monoclinic ScBi3Se6 (P2_1/m) by DFT-LDA → electron effective mass m* 0.25 m_e
monoclinic Cs2CaCd2S4 (C2/m) by r²SCAN+D3(BJ) → electron effective mass m* 0.31 m_e
tetragonal Rb2NiCl5 (I4mm) by r2SCAN meta-GGA → electron effective mass m* 2.78 m_e
hexagonal Ta3TeI7 (P6_3mc), 2D sheet, thickness 1 layer by r²SCAN+D3(BJ) (remark: doubtful) → electron effective mass m* 1.85 m_e
monoclinic ordered Ba0.2Ca0.8Te0.2Se0.8 (C2/m) by AK13 (remark: doubtful) → electron effective mass m* 0.54 m_e
GeSe (R-3m), sheet, 4 layers by WC (remark: doubtful) → electron effective mass m* 0.13 m_e
triclinic LaY3Cu4S4Te4 (P1) by r2SCAN meta-GGA → electron effective mass m* 0.45 m_e
In2SeS (Imm2), sheet, 2 layers by HSE06+D3(BJ) → electron effective mass m* 0.20 m_e
orthorhombic WSTe (Imm2) by rVV10 → electron effective mass m* 0.52 m_e
monoclinic SrLaAgSe3 (P2_1/m) by WC → electron effective mass m* 0.49 m_e
orthorhombic KRbTiBrCl5 (Imm2) by GGA-PBEsol (remark: doubtful) → electron effective mass m* 2.07 m_e
rhombohedral ordered SrSi0.5Ge0.5H6 (R-3m) by GGA-PBEsol → electron effective mass m* 0.29 m_e